CsBa(CO3)F in P-6m2 was studied in r2SCAN, where its ΔE(VB1–VB2) equals 1.01 eV.

KVTeO5 in P21/c was studied in r2SCAN, where its ΔE(VB1–VB2) equals 0.00 eV.

C23H12OS2 in C2, No. 5 was studied in r2SCAN+rVV10, where its ΔE(VB1–VB2) equals 0.00 eV.

Fr2Te5 in C2/m was studied in r2SCAN+rVV10, where its ΔE(VB1–VB2) equals 0.61 eV.